| compound | case | functional | remark | shortest bond length Ir-Ir [Å] | longest bond length Ir-Ir [Å] | bond length Ir-P (to the adsorbate) [Å] |
|---|---|---|---|---|---|---|
| 0.25 ML O(fcc)/Ir(111)-(2×2) | surface Ir atom (bonded to 9 Ir, and to P of the adsorbate; 1.0 Å below the adsorbate-free surface's top heavy atom) beside intact adsorbed PCl3, at a coverage of 0.98/nm² | r²SCAN+rVV10 | at best metastable, as a reacted form is lower | 2.73 | 2.87 | 2.18 |